DFT results

r²SCAN ΔSCF on r²SCAN+rVV10 geometries predicts that a surface Ru atom (bonded to 6 Al and 4 Ru, and to Cl and Al of the adsorbate; 0.1 Å above the adsorbate-free surface's top heavy atom) beside reacted AlCl3 (split into AlCl2 (on Ru) and Cl (on Al and Ru)) on clean (110)-oriented RuAl surface (adsorbed at a surface density of 1.00 × 10¹⁴ per cm²) (remark: its lab check passed, but had no case like this; other products may be lower) has a Ru 3d5/2 BE shift from the substrate signal of 0.12 eV, a Ru 3d5/2 initial-state shift vs. the substrate line of 0.18 eV and a final-state component of the Ru 3d5/2 CLS (referenced to the substrate line) of -0.06 eV.